Computed values

hydroxylated wurtzite ZnO(10-10) (OH_t 3.0 nm⁻², OH_br 3.0 nm⁻², H2O 3.0 nm⁻²), Hf atom (in C9H24HfN3; bonded to 3 N, and to 2 O of the surface) of the adsorbed product of the step O-H* + Hf(NEtMe)4 → O-Hf(NEtMe)3* + HNEtMe, coverage 0.75 per nm²
functional: r2SCAN+rVV10
remark: the product may have lower forms
shortest Hf–N bond length: 2.03 angstrom
maximum Hf–N bond length: 2.08 angstrom
shortest Hf–O bond length to the surface: 2.11 angstrom
maximum Hf–O bond distance to the substrate: 2.21 angstrom
height h above the top non-H atom of the adsorbate-free slab: 1.7 angstrom